Q: What does HSE06 hybrid DFT give for LiBaScAs₂ [No. 119] (constrained to the LiBaScP₂ lattice)?
A: The calculated bandgap is 1.11 eV.

Task: estimate the optB88-vdW result for Ba₂SrCa₃Mg₆ [No. 12] (remark: doubtful: it includes the strain energy of another functional's geometry).
Answer: E_form -0.07 eV per atom

Task: estimate the SOGGA result for MgMo₄AlC₂ [No. 187].
Answer: E_form -0.12 eV per atom

Q: What does r2SCAN meta-GGA give for PdTe₅ [No. 10] ([100]–[010] shear strain: +5.4%)?
A: The lowest Γ-point phonon frequency excluding acoustic modes (imaginary reported as negative) is 46.34 cm-1.

Q: What does HSE06 hybrid DFT give for Ru2CuNi [P4mm] (remark: doubtful: it includes the strain energy of another functional's geometry)?
A: The E_form is 0.25 eV per atom.

Task: estimate the HSE06 hybrid DFT result for LiMgSeI [No. 160].
Answer: E_form -1.37 eV per atom

Task: estimate the DFT (PBEsol) result for Ga₂In₃As₃Sb₂ [No. 44] (remark: without LO-TO splitting).
Answer: maximum zone-center phonon frequency (no LO-TO splitting) 235 cm-1

Q: What does PET-MAD-S 1.6 (machine-learned potential) give for AlInGaBSb₃As [No. 6]?
A: The compression modulus is 57 GPa.

Q: What does vdW-DF3-opt2 give for Pt₂CuGa [No. 69]?
A: The cell volume per atom is 14.0 Å3/atom.

Q: What does DFT-LDA give for In₂Se [No. 164] (-1.5% (112̄0) biaxial strain)?
A: The cell volume per atom is 25.4 Å3/atom.

Task: estimate the r2SCAN meta-GGA result for Li₂ThSnSe₄ [No. 10] (-3% (001) biaxial strain).
Answer: strain energy per atom 11.26 meV/atom and average in-plane stress (tensile positive) -2.500 GPa

Task: estimate the r2SCAN meta-GGA result for In₄BAs₂PSb₂ [No. 8] (-1.6% (001) biaxial strain).
Answer: cell parameter a 13.82 angstrom, b 4.136 angstrom, cell length c 10.36 angstrom, mass density 5.652 g/cc, average nearest-neighbour interatomic distance 2.426 angstrom and minimum distance from In to its nearest neighbors 2.535 angstrom

Q: What does r2SCAN meta-GGA give for Au₃TaSe₂Te₂ [No. 35] (remark: without LO-TO splitting)?
A: The maximum zone-center phonon frequency (no LO-TO splitting) is 245 cm-1.

Task: estimate the DFT (PBEsol) result for MgFePt₂ [No. 123] (remark: doubtful: it relaxed to a cell whose proportions differ from the given one's by over 8%).
Answer: DOS within ~0.4 eV of E_F 0.566 states/eV per atom, spin polarisation near the Fermi level -43.81 % and maximum local spin moment 3.022 μ_B

Task: estimate the BEEF-vdW result for Cd₆Se₃STe₂ [No. 5].
Answer: E_form -0.56 eV per atom

Task: estimate the HSE06+BSE result for HfSe₂ [No. 122].
Answer: E_B of the lowest-lying direct exciton 0.560 eV and lowest dipole-allowed exciton energy 2.410 eV

Task: estimate the OFR2 result for Hf₂Ta₃Rh [No. 166].
Answer: cell volume per atom 18.6 Å3/atom

Task: estimate the MVS result for In3GaTe2Se2 [R3m] (+2.25% shear strain between [1-100] and [11-20]).
Answer: calculated bandgap 0.89 eV

Q: What does HSE06 hybrid DFT give for PtPdCu₆ [No. 123] (constrained to the PtNiCu₆ lattice)?
A: The calculated bandgap is 0.00 eV.

Task: estimate the r2SCAN meta-GGA result for LuAlO₃ [No. 167] (constrained to the LaAlO₃ lattice).
Answer: lowest Γ-point phonon frequency excluding acoustic modes (imaginary reported as negative) -133.6 cm-1, direction-averaged optical dielectric constant 3.929, isotropically averaged refractive index n(λ → ∞) 1.982 and refractive index difference n_e − n_o -0.036
Measurements on unstrained LuAlO3 (Pnma) find a refractive index of 1.94 (single crystal, at 365 nm, Ce-activated).

Task: estimate the DFT (PBEsol) result for Hf4Pt4ZnHg3 [P-1].
Answer: compression modulus 169 GPa

Task: estimate the DFT (PBEsol) result for tetragonal SrHfO₃ [No. 140] (+1% (001) biaxial strain).
Answer: cell volume per atom 13.7 Å3/atom

Task: estimate the DFT (PBEsol) result for L12 Pt₃Pb (remark: without LO-TO splitting).
Answer: maximum zone-center phonon frequency (no LO-TO splitting) 157 cm-1

Q: What does r2SCAN meta-GGA give for LuSc₃N₄ [No. 123]?
A: The elastic stiffness constant C33 is 416.2 GPa, the elastic stiffness constant C44 is 168.5 GPa, the isotropic Poisson ratio (VRH) is 0.184, the aggregate compressional wave velocity V_P is 8.140 km s⁻¹, the transverse wave speed c_T in a polycrystalline solid is 5.066 km s⁻¹ and the Debye temperature from elastic wave velocities is 726.4 K.